{"compound": "H elimination from the CH₃CH(CH₂)CH₃ ligand of Ti(CH₃CH(CH₂)CH₃)F₃* to give Ti(CH₃C(CH₂)CH₃)F₃* and H* on Al-terminated Al₃Ti(110)", "method": "optB88-vdW//rev-vdW-DF2", "remark": "the same calculation in rev-vdW-DF2 missed its lab check; the barrier may be too low, as DFT didn't follow the whole path", "activation energy (Ea) relative to the adsorbed reactant state [eV]": 0.54}
{"compound": "the reaction CH3CHCH2* → CH2CHCH2* + H* on Rh(111) precovered with 4.0 CH3C per nm²", "system": "1.01 nm² cell", "method": "optB88-vdW//rev-vdW-DF2", "remark": "the same calculation in rev-vdW-DF2 missed its lab check on clean surfaces' barriers", "activation energy (Ea) relative to the adsorbed reactant state [eV]": 0.49, "transition-state energy relative to the separately adsorbed products [eV]": 0.88, "TS energy shift, covered minus clean surface, gas-referenced [eV]": 0.21}
{"compound": "SiClI₂_ads → SiI₂_ads + Cl_ads on silicon-terminated NbSi₂(101̄2)", "method": "RPBE//rev-vdW-DF2", "activation energy (Ea) relative to the adsorbed reactant state [eV]": 0.35}
{"compound": "CH₃CNCH₃(ads) → CH₃CNCH₂(ads) + H(ads) on NiSi(111) with mixed Ni/Si termination", "method": "r2SCAN+rVV10//rev-vdW-DF2", "remark": "the same calculation in rev-vdW-DF2 missed its lab check; the surface itself rearranges", "activation energy (Ea) relative to the adsorbed reactant state [eV]": 1.28}
{"compound": "the reaction RuF* → Ru* + F* on Ru(0001) precovered with 5.9 N per nm²", "system": "1.02 nm² cell", "method": "optB88-vdW//rev-vdW-DF2", "remark": "the same calculation in rev-vdW-DF2 missed its lab check on clean surfaces' barriers; the layer rearranges into a higher form than its reference, and a lower one may exist", "activation energy (Ea) relative to the adsorbed reactant state [eV]": 0.99, "transition-state energy relative to the separately adsorbed products [eV]": 0.29, "TS energy shift, covered minus clean surface, gas-referenced [eV]": 0.49}
{"compound": "reaction TiCpCl2* → TiCl2* + (Cp)* on Si-terminated C49-TiSi2(021) (axes a < c < b)", "method": "RPBE//rev-vdW-DF2", "remark": "the surface itself rearranges; a much lower path may exist; DFT didn't follow the whole path", "activation energy (Ea) relative to the adsorbed reactant state [eV]": 1.49}
{"compound": "H₂(ads) → 2 H(ads) on Mo(110) with 10.7 preadsorbed F atoms per nm²", "system": "supercell area of 1.12 nm²", "method": "r2SCAN+rVV10//rev-vdW-DF2", "remark": "the same calculation in rev-vdW-DF2 missed its lab check on clean surfaces' barriers; an adsorbed state may be short-lived; the layer has a lower arrangement that the search missed", "activation energy (Ea) relative to the adsorbed reactant state [eV]": 0.16}
{"compound": "HCO_ads → CH_ads + O_ads on aluminum-terminated RuAl(100)", "method": "rev-vdW-DF2", "remark": "this method missed its lab check", "activation energy (Ea) relative to the adsorbed reactant state [eV]": 0.47}
{"compound": "reaction AlCpI* → Al(Cp)* + I* on Al-terminated θ-CuAl2(001)", "method": "rev-vdW-DF2", "remark": "this method missed its lab check; the saddle has no imaginary mode on a rigid slab", "activation energy (Ea) relative to the adsorbed reactant state [eV]": 0.30}
{"compound": "reaction Ti(N(CH3)2)2(NH3)(Cp)* → Ti(N(CH3)2)2(Cp)* + NH3* on N/Ti-terminated TiN(100)", "method": "rev-vdW-DF2", "remark": "this method missed its lab check", "activation energy (Ea) relative to the adsorbed reactant state [eV]": 0.07}
{"compound": "reaction IrCl* → Ir* + Cl* on Ir(111) precovered with 7.8 CO per nm²", "system": "supercell area of 1.03 nm²", "method": "rev-vdW-DF2", "remark": "this method missed its lab check on clean surfaces' barriers; the layer rearranges into a higher form than its reference, and a lower one may exist", "activation energy (Ea) relative to the adsorbed reactant state [eV]": 1.38, "transition-state energy relative to the separately adsorbed products [eV]": 0.64, "TS energy shift, covered minus clean surface, gas-referenced [eV]": 0.95}
{"compound": "reaction Ni(CH2CHCH2)(Cp)* → Ni(CH2CHCH2)* + (Cp)* on Al/Ni-terminated NiAl(110) precovered with 2.1 CH2CHCH2 per nm²", "system": "supercell area of 0.94 nm²", "method": "rev-vdW-DF2", "remark": "this method missed its lab check on clean surfaces' barriers; a lower path may have been missed; DFT didn't follow the whole path", "activation energy (Ea) relative to the adsorbed reactant state [eV]": 1.11, "saddle-point energy with respect to the gaseous reactant [eV]": 0.40}
{"compound": "CH₃C(CH₂)OH_ads → CH₃C(CH)OH_ads + H_ads on silicon-terminated CoSi₂(111)", "method": "RPBE//rev-vdW-DF2", "activation energy (Ea) relative to the adsorbed reactant state [eV]": 0.58, "saddle-point energy with respect to the gaseous reactant [eV]": 0.50}
{"compound": "AlHI₂(ads) → AlI₂(ads) + H(ads) on CoAl(110) with mixed Al/Co termination", "method": "rev-vdW-DF2", "remark": "this method missed its lab check; an adsorbate has partly split; only an estimate, as no saddle converged", "activation energy (Ea) relative to the adsorbed reactant state [eV]": 0.39}
{"compound": "scission of CH₂CC* into CHCC* and H* on the (011) face of PtSi terminated by Si (axes b < a < c)", "method": "r2SCAN+rVV10//rev-vdW-DF2", "remark": "the same calculation in rev-vdW-DF2 missed its lab check; the barrier may be too low, as DFT didn't follow the whole path", "activation energy (Ea) relative to the adsorbed reactant state [eV]": 1.82}
{"compound": "SiF₃I(ads) → SiF₂I(ads) + F(ads) on Ni-terminated δ-Ni₂Si(100) (axes b < a < c)", "method": "rev-vdW-DF2", "remark": "this method missed its lab check; DFT didn't follow the whole path", "activation energy (Ea) relative to the adsorbed reactant state [eV]": 0.79, "saddle-point energy with respect to the gaseous reactant [eV]": 0.00}